Crystal, System, Functional, Remark, Result
H interstitial in amorphous In-Ga-O (In:Ga = 3:1), "180-atom cell, configuration 8", r²SCAN + transition-state theory, "a learned potential made the glass; the activation energy is too high, to judge by measurements", "log10 of the pre-exponential factor of the diffusion coefficient in cm²/s, q = +1, from 100 to 400 °C -1.3"
an O vacancy in amorphous In-Zn oxide (In:Zn = 2:1), 168-atom sample no. 3, HISS + transition-state theory with r²SCAN prefactors, a learned potential made the glass; not checked against measurements; corrected for the glass's own relaxation; a lower path may be missing, "log10 of the pre-exponential factor of the diffusion coefficient in cm²/s, q = +2, from 100 to 400 °C -1.7"
an O vacancy in amorphous InGaZnO4 (cooled at 3 K/ps), 168-atom sample no. 2, HISS + transition-state theory with r²SCAN prefactors, a learned potential made the glass; not checked against measurements; corrected for the glass's own relaxation, "log10 of the pre-exponential factor of the diffusion coefficient in cm²/s, q = +2, from 100 to 400 °C 0.3"